| crystal | symmetry | system | method | remark | result |
|---|---|---|---|---|---|
| gas-phase dissociative electron attachment e⁻ + Te(NMe2)2 → Te(NMe2)⁻ + NMe2 | - | - | ωB97M-V//ωB97X-D3(BJ) | not checked against measurements | thermochemical reaction threshold ΔE(0 K) 0.12 eV |
| hydroxylated wurtzite ZnO(0001) surface with 5.6 OH per nm² in bridge sites | - | Zr atom (in C6H18N3Zr; bonded to 3 N, and to 2 O of the surface) of the adsorbed product of the step O-H* + Zr(NMe2)4 → O-Zr(NMe2)3* + HNMe2, adsorbed at an areal density of 0.92/nm² | r2SCAN ΔSCF on r2SCAN+rVV10 geometries | its lab check passed, but had no case like this; the slab has an unscreened polarization field; the slab's own field lowers the top's lines by roughly 0.2 eV against the substrate's; its calibration, in a metal, may not carry over; the product may have lower forms; less sure for a transition metal in a compound | Zr 3d5/2 core-electron binding energy (CEBE) from the adsorbate-free substrate's vacuum level on a scale anchored to one measured line 183.74 eV |
| isolated slab with 8 metal-atom layers built from bulk P42/nmc Hf0.5Zr0.5O2 in the (112) orientation | - | indexed using lattice parameters 3.6, 3.6 and 5.2 Å, alternating planes of hafnium and zirconium, uptake of 1 H2O per 37 Å² cell on each face | r2SCAN+rVV10 | not checked against measurements; it may have no barrier to the lower form; sensitive to the arrangement of H; only metastable | effective coordination number in cation layer 1, counted from the surface with the higher vacuum level 5.6; effective coordination number in cation layer 2, counted from the surface with the higher vacuum level 6.1; effective coordination number in cation layer 3, counted from the surface with the higher vacuum level 7.2; effective coordination number in cation layer 4, counted from the surface with the higher vacuum level 6.4; effective coordination number in cation layer 5, counted from the surface with the higher vacuum level 6.6; effective coordination number in cation layer 6, counted from the surface with the higher vacuum level 7.1 |
| polar orthorhombic (Pca21) Hf0.5Zr0.5O2 with Y on 6.25% of the cation sites and F on 3.12% of the anion sites | - | stress-free, one quasi-random Hf15Zr15Y2O62F2 cell, single domain, axis 1 the long one and 3 along the polarization as counted from fluorite | DFT-PBEsol | not checked against measurements | elastic stiffness coefficient c11 (Voigt notation) 365 GPa; elastic stiffness coefficient c22 (Voigt notation) 375 GPa; elastic stiffness coefficient c33 (Voigt notation) 368 GPa; elastic stiffness coefficient c23 (Voigt notation) 127 GPa; elastic stiffness coefficient c13 (Voigt notation) 113 GPa; elastic stiffness coefficient c12 (Voigt notation) 146 GPa |
| surface reaction CHCHCHCHC* + O* ⟶ CHCCHCHC* + OH* on the Ni(111) slab | - | - | rev-vdW-DF2 | a much lower path may exist | breaking C-H bond distance at the TS 1.33 angstrom; r(H···O) of the newly forming bond in the transition structure 1.38 angstrom; magnitude of the imaginary frequency at the transition state in the rigid-slab approximation 1167 cm-1; net adsorbate charge at the transition state from Bader analysis -1.49 e; ΔE_ZPE‡ for the forward reaction -0.18 eV |
| ruthenium monoaluminide | No. 221 | freestanding (111) thin film (t = 0.78 nm), ordered array of 6.5 chlorine adatoms per nm² on the upper face of 9 atomic layers ending in aluminum on both sides | DFT-r2SCAN | - | electronic density of states D(EF) per atom of the conducting material 0.493 states/(eV atom) |
| amorphous InGaZnO4 | - | Ga atom (bonded to 4 O; 2.97 Å from the defect) at interstitial H (charge -1; as H on metal; nearest metals Zn at 1.7 Å, Zn at 1.8 Å, Ga at 3.0 Å, Ga at 3.0 Å and Zn at 3.2 Å) | LAK on r2SCAN geometries | such values missed their lab check; a learned potential made the glass; usually not the lowest form at this charge | ⁷¹Ga quadrupole coupling constant (C_Q) 14.0 MHz |
| gas-phase dissociative ionization e⁻ + SnHEt3 → SnEt3 + H⁺ + 2 e⁻ | - | - | r2SCAN-D4//ωB97X-D3(BJ) | not checked against measurements | thermochemical reaction threshold ΔE(0 K) 16.67 eV |
| CH2C(O)O adsorbed on Rh(211) | - | - | rev-vdW-DF2 | - | net Bader charge of the adsorbate -0.75 e; work function change upon adsorption at one adsorbate per 1.07 nm² 0.08 eV; harmonic ν_max of the adsorbate 3051 cm-1 |
| O vacancy in the near-interface region of crystalline monoclinic HfO2(001) on amorphous SiO2 | - | 0.2 Å into the monoclinic HfO2 from interface 1, total charge +1, reaction: H in the O vacancy → the vacancy + H on a nearby anion | DFT-HSE06 | one path at one site in one model; an end point may not be fully relaxed; the path dips below its start; not checked against measurements | ΔE_rxn 1.52 eV |
| nickel monoaluminide | No. 221 | freestanding (110) thin film (t = 0.61 nm), slab of 3 atomic layers, ordered N adlayer (8.6 atoms/nm²) on the top surface, 300 K, transport along [1-10] | DFT-r2SCAN | not checked against measurements; the adsorbed layer is unstable against desorbing as molecules | width-normalised Sharvin conductance GSh/W 3.88 G₀/nm; ballistic Landauer conductance per cross-sectional area G/A 0.495 ×10¹⁵ S/m²; ballistic conductance per unit area normalised by its bulk value 0.482; ratio of electrical conductivity to that of the bulk for a common constant relaxation time 0.194; ballistic conductance relative to the clean film along the same crystal direction 0.581 |
| B2 ZnLu | No. 221 | relaxed using the r2SCAN functional | LAK | - | ⟨vF⟩ 6.57 ×10⁵ m/s |
| Pca2_1 ZrO2 (001) slab in vacuum (2 cation layers) | - | polar c axis, OH⁻ groups added to the positive face and H⁺ ions to the negative face, 1 of each per 27 Å² surface cell | PBEsol on r2SCAN+rVV10 geometries | not checked against measurements; it may have no barrier to the lower form; only metastable | surface energy (mean of both faces, relative to the crystal and free H2O at 0 K) 1.0 J m⁻²; E_rel w.r.t. monoclinic P21/c bulk and H2O(g) at 0 K 919.0 meV per cation |
| interstitial O in amorphous In-Ga-Zn oxide (In:Ga:Zn = 1:1:4) | - | at a site where it rests at charge 0 as a peroxide ion, with O bonded to Zn at 1.94 Å, Zn at 1.94 Å, In at 2.54 Å, and O bonded to In at 2.12 Å, Zn at 2.21 Å, Fermi level at the conduction band minimum, against ½O2 | DD-PBE0 | a learned potential made the glass; not checked against measurements, and a related check on crystals missed; a single hole may be bound too weakly; one site in one model; a lower form of another sort isn't counted | E_f (q = -1) -0.04 eV |
| P_Se point defect in suspended monolayer 2H-WSe2 | - | - | dielectric-dependent range-separated hybrid r2SCAN | - | favoured charge state q for EF in the middle of the gap -1 e; q_max (stable charge states) 0.00 e; lowest thermodynamically stable charge state -1 e |
| gas-phase reaction MoOF4 + B(OH)(OSiH3)2 → MoO(OB(OSiH3)2)F3 + HF | - | second reactant: a molecular model of boron's hydroxyl; surface modeled: silica | transition-state theory with Eckart tunneling on PBE0-D3(BJ)//ωB97X-D3(BJ) | not checked against measurements | log10 of the high-pressure-limit rate constant (cm³ molecule⁻¹ s⁻¹) at 100 °C -18.8; log10 of the high-pressure-limit rate constant (cm³ molecule⁻¹ s⁻¹) at 200 °C -18.0; log10 of the high-pressure-limit rate constant (cm³ molecule⁻¹ s⁻¹) at 300 °C -17.5; log10 of the high-pressure-limit rate constant (cm³ molecule⁻¹ s⁻¹) at 400 °C -17.1 |